First-principles data

* NiHfAs₂, (100)-oriented slab, roughly 10 angstroms thick, using the ordered phase's crystallographic axes, outermost arsenic atoms replaced by phosphorus: DFT-PBEsol average nearest-neighbor distance 2.440 Å, thickness excluding van der Waals radii 7.550 Å, substituent–host nearest-neighbor distance in the film 2.146 Å